Within hybrid DFT (HSE06), an orthorhombic Sr2Sn(0 0 1) slab (Pnma) (film 15.0 angstroms in thickness) is found to have a calculated minimum direct band gap of 0.419 eV. Within r²SCAN+rVV10, a monoclinic BiGaO3(0 0 1) slab (P21/c) (film 3.8 angstroms in thickness) is found to have a calculated minimum direct band gap of 3.814 eV. a monoclinic Pb3Sn2S2Te3(0 1 0) slab (Cm) (film 8.7 angstroms in thickness) was studied in HISS+SOC, where its calculated minimum direct band gap equals 1.134 eV. Within DFT (PBEsol), a tetragonal KLi2F3(1 0 0) slab (I4/mmm) (film 9.4 angstroms in thickness) is found to have a calculated minimum direct band gap of 6.272 eV.